DFT results

With r2SCAN+rVV10, we obtain for the (1 1 0) ordered In0.5Al0.5Sb surface (I-42d, No. 122) an ionization energy of 4.9 eV.

Calculations on the (1 1 2) ordered Hf0.5Zr0.5CoSb surface (P-4m2, No. 115) (spin-unpolarized) with r2SCAN meta-GGA yield an ionization energy of 4.0 eV.

Calculations on the (10-14) ordered Sn0.5Ge0.5 surface (R-3m, No. 166) with r2SCAN meta-GGA yield an ionization energy of 4.6 eV.

Calculations on the (0 1 0) CsNbO2F2 surface (Pc, No. 7) with DFT (PBEsol) yield an ionization energy of 4.3 eV.

With r2SCAN+D4, we obtain for the (0001) Li4Ag2Te3 surface (P-3m1, No. 164) an ionization energy of 3.5 eV.

Calculations on the (100) surface of PbBi4Ta2O11Te (Ima2) with r2SCAN meta-GGA yield an ionization energy of 5.5 eV.

With r2SCAN meta-GGA, we obtain for the (211) surface of WB6O12 (Pnnm) an ionization energy of 8.1 eV.

With r2SCAN meta-GGA, we obtain for the (001) surface of Tl3Sc3Te2Se4 (C2/m) an ionization energy of 3.9 eV.

With r2SCAN meta-GGA, we obtain for the (1 0 0) thiospinel MnSc2S4 surface an ionization energy of 6.0 eV.

Calculations on the (1 1 0) Nd3Au3As4 surface (I-43d, No. 220) with r2SCAN meta-GGA (remark: 4f levels left out) yield an ionization energy of 4.8 eV.

Calculations on the (1 0 0) GaAs5 surface (Pbam, No. 55) with r2SCAN+rVV10 yield an ionization energy of 5.1 eV.

With DFT (PBEsol), we obtain for the (102) surface of La2Si2As2P3H (P21) an ionization energy of 4.4 eV.

Calculations on the (1 0 2) ordered Ga0.25Al0.75As surface (I-42m, No. 121) with r2SCAN meta-GGA yield an ionization energy of 5.5 eV.

With r2SCAN meta-GGA, we obtain for the (2-1-12) ScAlTeO6 surface (P312, No. 149) an ionization energy of 7.1 eV.

Calculations on the (001) surface of Be6SnTe8 (P-42m) with r2SCAN+rVV10 yield an ionization energy of 5.1 eV.

Calculations on the (0 0 1) Ca2Pb3O8 surface (C2/m, No. 12) with r2SCAN meta-GGA yield an ionization energy of 6.9 eV.

Calculations on the (100) surface of Ba3SnS (Pnma) with r2SCAN+rVV10 yield an ionization energy of 1.8 eV.

With r2SCAN meta-GGA, we obtain for the (1 1 0) Ca4GeN4 surface (I-4, No. 82) an ionization energy of 1.8 eV.

Calculations on the (1 0 0) cubic ZnO2 surface with r2SCAN meta-GGA yield an ionization energy of 5.4 eV.

With r2SCAN+U, we obtain for the (01-12) delafossite CuRhO2 surface (R-3m, No. 166) an ionization energy of 4.9 eV.

With r2SCAN meta-GGA, we obtain for the (0 1 0) GdTaON2 surface (Pna21, No. 33) an ionization energy of 5.2 eV.

Calculations on the (010) surface of Al2TeO6 (Pbcn) with r2SCAN meta-GGA yield an ionization energy of 7.6 eV.

Calculations on the (01-12) MgZr(BO3)2 surface (R-3, No. 148) with r2SCAN meta-GGA yield an ionization energy of 8.0 eV.

With r2SCAN+rVV10, we obtain for the (100) surface of Ca3PbSe4 (I4/mmm) an ionization energy of 4.3 eV.

Calculations on the (0 0 1) NaZn2Cr2O10H3 surface (C2/m, No. 12) (spin-unpolarized) with r2SCAN+rVV10 yield an ionization energy of 7.0 eV.

Calculations on the (0 0 1) Ga2Te5 surface (C2/m, No. 12) with r2SCAN+rVV10 yield an ionization energy of 5.1 eV.

Calculations on the (10-10) ordered InAs0.25P0.75 surface (P63mc, No. 186) with r2SCAN+rVV10 yield an ionization energy of 5.2 eV.

In experiments on AlN (P63mc), the ionisation energy is 9.5 eV (air-exposed epitaxial film, unchanged after sputter and anneal, synchrotron ARUPS). Calculations on the (1 1 0) zinc-blende AlN surface with r2SCAN+rVV10 yield an ionization energy of 5.8 eV.

With r2SCAN+D4, we obtain for the (0 1 0) TiSe5 surface (Cmcm, No. 63) an ionization energy of 4.9 eV.

With r2SCAN meta-GGA, we obtain for the (1 0 2) CuAlSi2As4 surface (I-42m, No. 121) an ionization energy of 5.0 eV.

Calculations on the (0 1 0) Si2B2O7 surface (Pmn21, No. 31) with r2SCAN meta-GGA yield an ionization energy of 8.4 eV.

Calculations on the (010) surface of GdTaO3 (Amm2) with r2SCAN meta-GGA yield an ionization energy of 3.4 eV.